Simulation summary

Formula	Space group	System	Method	Remark	Result	lab value
scandium manganese silver carbide (Sc₂MnAgC)	P4/mmm, tetragonal	-	PET-OMat-S (machine-learned potential)	not the ground state	bulk modulus 96 GPa	-
intermetallic Ca₈Rh	Fm-3m, cubic	-	HISS	-	lowest optical-branch frequency at the BZ center (negative for an imaginary mode) 61.46 cm-1	-
LaNi7O12	Im-3	at 9 GPa	r²SCAN	-	volume 9.0 Å³ per atom	-
lead zinc selenide (PbZnSe₂)	C2/m, monoclinic	-	HSE	-	computed minimum direct energy gap 1.383 eV	-
HZO	P2₁/c, monoclinic	-	r²SCAN	-	formation energy -3.82 eV/atom	-
Ba₃SrMg₂Si₄O₁₄	Cm, monoclinic	+2% uniaxial strain parallel to [010]	r²SCAN	-	energy relative to the unstrained structure 2.249 meV/atom; uniaxial stress (tension positive) 2.607 GPa	-
intermetallic Hf₄FeCu₃	Pmmm, orthorhombic	-	GGA-PBEsol	-	longest Cu–X distance (X = first-shell neighbor) 3.217 angstrom	-
intermetallic Y₄CuAuZn₂	Pmm2, orthorhombic	-	MACE-MPA-0 (machine-learned potential)	-	formation energy -0.46 eV/atom	-
SrPtTeO6	P312	-	r²SCAN	-	elastic tensor component C13 63.82 GPa; elastic tensor component C33 114.0 GPa; elastic tensor component C44 45.14 GPa; Voigt-Reuss-Hill Poisson ratio ν_VRH 0.308; polycrystalline longitudinal sound velocity 5.123 km/s; transverse sound velocity vt of the polycrystalline aggregate 2.701 km/s	-
Pb₂HgS₂Cl₂	C2/m, monoclinic	-	HSE	-	formation energy -0.71 eV/atom	-
TaCo2	Fd-3m	at 12 GPa	GGA-PBEsol	-	average DOS within approximately ±0.2 eV of the Fermi level 1.380 states/eV per atom; electron spin polarization in an energy window around EF -10.81 %; maximum local spin moment 0.239 μ_B	-
TaNi7	C2/m	-	EAM (force field)	-	lowest optical-branch frequency at the BZ center (negative for an imaginary mode) 113.3 cm-1	-
CuInOTe	P4/nmm, tetragonal	-	DFT-LDA	-	average DOS within approximately ±0.2 eV of the Fermi level 0.357 states/eV per atom	-
thallium lithium aluminum hydride (Tl₂LiAlH₆)	Fm-3m, cubic	-	r²SCAN	-	average electron effective mass 0.28 m0	-
VMnFeSn	F-43m	-	GGA-PBEsol	-	formation energy -0.09 eV/atom	-
Mg2SiO4	P-3m1	-0.8% biaxial strain in the (0001) plane	GGA-PBEsol	-	computed minimum direct energy gap 4.743 eV	unstrained Mg2SiO4 (forsterite, Pnma): band gap 8.7 eV (300 K, normal-incidence specular reflectance)
Ga₄PAsSb₂	Amm2, orthorhombic	at 1 GPa	sX-LDA	-	computed minimum direct energy gap 0.400 eV; median optical excitation energy 3.870 eV	-
Pb₂OSe	P4/nmm, tetragonal	-	HSE	-	density ρ 8.448 g/cm^3; average distance from each atom to its closest neighbor 2.554 angstrom; lattice parameter a 4.614 angstrom; unit-cell edge length c 9.407 angstrom; mean radius of the first coordination shell around the lead site 2.434 angstrom	-
calcium cobalt ruthenium germanide (CaCoRuGe₂)	I-4m2, tetragonal	+1.6% uniaxial strain parallel to [001]	MACE-MPA-0 (machine-learned potential)	-	energy relative to the unstrained structure 1.182 meV/atom; uniaxial stress (tension positive) 1.354 GPa	-
intermetallic Cu₃Mg	Pm-3m, cubic	-	SevenNet-0 (machine-learned potential)	-	formation energy -0.04 eV/atom	-
cobalt palladium antimonide (CoPd₂Sb₈)	P-1, triclinic	-	HSE	-	average DOS within approximately ±0.4 eV of the Fermi level 0.330 states/eV per atom	-
intermetallic Li₃MgW₂Pd₁₈	I4mm, tetragonal	-	HSE	-	average DOS within approximately ±0.4 eV of the Fermi level 0.532 states/eV per atom	-
La₅P₄As	Immm, orthorhombic	-	r²SCAN	doubtful: the gap is so narrow that the bands may be crossed or inverted	computed minimum direct energy gap 0.357 eV	-
Li₃MoO₃H₃	R3, rhombohedral	-	vdW-DF	-	formation energy -1.40 eV/atom	-
hafnium titanium iridium oxide (Hf₂TiIrO₈)	C2/m, monoclinic	-4.5% biaxial strain parallel to (001), zero out-of-plane strain	MACE-MPA-0 (machine-learned potential)	-	energy relative to the unstrained structure 72.74 meV/atom; average of the two in-plane principal stresses (tension taken as positive) -20.86 GPa	-
InSbS2	P4/mmm	-	GAM	-	volume 25.3 Å³ per atom	-
CaZrSiGeO₇	P1, triclinic	-	HSE06+BSE	-	lowest direct exciton binding energy 1.027 eV; energy of the lowest optically active exciton 5.476 eV; BSE refractive index at 589 nm 1.913	-
dilead molybdate	I4mm, tetragonal	-	r²SCAN	-	directionally averaged hole effective mass (harmonic mean) 0.993 m0	-
NiCuIn	Imma	at 4.5 GPa	r²SCAN	-	computed Eg 0.00 eV	-
TiCu6Al5	Cmmm	-	r²SCAN	-	volume 13.2 Å³ per atom	-
Sr₂CuFeO₃Se	P4/nmm, tetragonal	-	SOGGA	-	computed Eg 0.00 eV	-
Ti2IrAl5	C2/m	-	PET-OMat-S (machine-learned potential)	-	modulus of rigidity (Hill average) 53.78 GPa; polycrystalline Young's modulus (Hill) 141.3 GPa; Voigt-Reuss-Hill Poisson ratio ν_VRH 0.313; polycrystalline longitudinal sound velocity 5.935 km/s; transverse sound velocity vt of the polycrystalline aggregate 3.094 km/s; Debye temperature derived from elastic moduli 412.3 K	-